At the PBEsol level, a (110)-oriented cubic RuTi surface [Pm-3m] (d_slab = 12.8 Å) shows a work function Φ of 4.53 eV.

At the PBEsol level, a (111)-oriented film of Be2B (~11 Å thick, outermost Be replaced by Ti) shows a work function Φ of 3.89 eV.

According to r2SCAN, a (10-10)-oriented film of ZrN (~8 Å thick, outermost Zr replaced by Ti) has a work function Φ of 3.21 eV.

At the PBE level, a (11-20)-oriented hR6-CaSi2 surface (d_slab = 9.7 Å) shows a work function Φ of 3.64 eV.